First-principles data

BiCuIO6 [C2/c] by r2SCAN meta-GGA → distance to the next valence band of its spin 0.35 eV
La3GaBr3 [Pm-3m] by r2SCAN+rVV10 → electrons per atom (filled shells, Ga 4p) 2.2, band centre from the Fermi level (filled shells, Ga 4p) -1.40 eV, electrons per atom (filled shells, Br 4p) 5.2, band centre from the Fermi level (filled shells, Br 4p) -6.04 eV